DFT results

When aluminum niobate (F4̄3m, cubic) is calculated with PET-OMAD-S (machine-learned potential), the shear modulus (Hill average) is 19.04 GPa, the Young's modulus (Hill average) is 53.52 GPa, the elastic constant C11 is 110.0 GPa, the elastic constant C12 is 86.20 GPa, the elastic constant C44 is 26.08 GPa and the Poisson's ratio (Hill average) is 0.405.
We ran evGW@r²SCAN on CaN2Cl2 (C2/m) (+2.4% biaxial strain in the (001) plane, other dimensions held) and found that its computed smallest direct gap is 10.92 eV.